First-principles data

Q: What does r²SCAN give for the Au3Cu6Pt3Y(013) surface (space group Imm2, no. 44)?
A: The surface energy σ is 1.5 J m⁻².

Q: What does r²SCAN+rVV10 give for the BaLiSb(10-12) surface (space group P6_3/mmc, no. 194)?
A: The surface energy σ is 0.7 J m⁻².